Simulation summary

Task: estimate the HSE06 on r2SCAN geometries result for a Ga atom (neighbours O at 1.83, 1.86 and 1.91 Å; nearest metal Ga at 3.18 Å; 2.68 Å from the defect) with the most spin in its sphere at an O vacancy holding one H (charge 0; as H on metal; the missing O was bonded to 2 Ga and 1 Zn; nearest metals Zn at 1.7 Å, Ga at 1.7 Å, Ga at 2.7 Å, Ga at 3.6 Å and In at 3.8 Å) in low-density amorphous structure of InGaZnO4 at 4.75 grams per cubic centimetre (remark: not checked against measurements; a learned potential made the glass; it may ionize in a larger cell; this method's Ga and In couplings were 30 to 70% too small in two measured radicals; the isotropic part lacks core polarization; this form is never the stable one in HSE06).
Answer: isotropic ⁶⁹Ga hyperfine coupling 1968 MHz, principal ⁶⁹Ga hyperfine value (smallest in size) 1912 MHz, principal ⁶⁹Ga hyperfine value (middle in size) 1913 MHz and principal ⁶⁹Ga hyperfine value (largest in size) 2078 MHz

Task: estimate the HSE06 on r2SCAN geometries result for a Ga atom (neighbours O at 1.84, 1.84, 1.85 and 1.85 Å; nearest metal Ga at 3.00 Å; 4.59 Å from the defect) at an O vacancy (charge +1; the missing O was bonded to 3 Ga; nearest metals Ga at 1.7 Å, Ga at 1.8 Å, Ga at 2.1 Å, Ga at 3.1 Å and Ga at 3.1 Å) in Ga2O3 in the amorphous phase (remark: not checked against measurements; a learned potential made the glass; this method's Ga and In couplings were 30 to 70% too small in two measured radicals; the isotropic part lacks core polarization; this form is never the stable one in HSE06).
Answer: isotropic ⁶⁹Ga hyperfine coupling 116 MHz, principal ⁶⁹Ga hyperfine value (smallest in size) 113 MHz, principal ⁶⁹Ga hyperfine value (middle in size) 114 MHz and principal ⁶⁹Ga hyperfine value (largest in size) 123 MHz